DFT results

With EAM (force field), we obtain for CuAg₇ (space group Fm-3m, cubic) (remark: without LO-TO splitting) a highest phonon wavenumber at q = 0 (without LO–TO splitting) of 189 cm^-1.
With HSE06, we obtain for Sr2Au4AgSn3 (space group P-4m2) a V/N of 24.7 Å^3/atom.
With PET-OMat-S (machine-learned potential), we obtain for Al₃Ga₅Sb₅As₃ (space group Pm, monoclinic) (remark: without LO-TO splitting) a highest phonon wavenumber at q = 0 (without LO–TO splitting) of 328 cm^-1.
Calculations on C₆H₁₁NO₂ (space group P-1, triclinic) with r2SCAN+D3(BJ) (remark: doubtful) yield a hole effective mass (harmonic mean over directions) of 4.131 m₀.
With GGA-PBEsol, we obtain for Sn₂NbTiAs₂ (space group P4mm, tetragonal) a DOS within ~0.2 eV of EF of 0.331 states/eV per atom.
With BLYP, we obtain for Ga₂BN₃ (space group Imm2, orthorhombic) a hole effective mass (harmonic mean over directions) of 0.502 m₀.
With PBE0, we obtain for BeCd₅SSe₅ (space group P3m1, trigonal) an onset of the high-absorption region (α ≥ 10/μm) of 3.581 eV, a reflectivity R(λ = 589 nm) of 17.68 %, an optical constant n at 589 nm of 2.451, an absorption index k at 589 nm of 0.000, an optical constant n at 193 nm of 2.561 and an absorption index k at 193 nm of 1.474.
In experiments on PbTe (cubic, Fm-3m), the density is 8.164 g/cm³ (298 K). With r2SCAN+rVV10, we obtain for lead telluride (space group Cmcm, orthorhombic) a mass per unit volume of 8.185 g/cm^3, a mean nearest-neighbor separation of 3.013 Å, a lattice parameter a of 4.536 Å, a unit-cell edge length b of 12.72 Å, a lattice parameter c of 4.709 Å and an average distance from the Te site to its 5 nearest neighbors of 3.218 Å.
With WC, we obtain for Ge₁₃C₃ (space group R3m, rhombohedral) a calculated band-gap energy of 0.00 eV.
With TM, we obtain for Ni₂PtTe₃Se₃ (space group R3, rhombohedral) (lattice fixed to that of PtPd₂Te₃Se₃) a calculated band-gap energy of 0.00 eV.
With HSE06, we obtain for Zn₄AuHf (space group P6/mmm, hexagonal) (uniaxial strain ∥ [0001]: -0.8%) a calculated band-gap energy of 0.00 eV.
With HSE12, we obtain for AlCu₅Mn (space group P4/mmm, tetragonal) (lattice fixed to that of MnAu₅Al) a magnetic moment of 0.00 μB/atom.
With r2SCAN+rVV10, we obtain for MgSrSCl₂ (space group P2/m, monoclinic) an effective mass of electrons of 0.40 m₀.
Calculations on Ba2Ag4InSn3 (space group P-4m2) with HSE06 yield a V/N of 27.0 Å^3/atom.
Calculations on Mo₃Ti₄ (space group C2/m, monoclinic) with SevenNet-l3i5 (machine-learned potential) yield a V/N of 16.0 Å^3/atom.
Calculations on CrSc₃N₄ (space group P2/c, monoclinic) with r²SCAN yield a largest local spin magnetic moment μ_spin of 2.715 Bohr magnetons.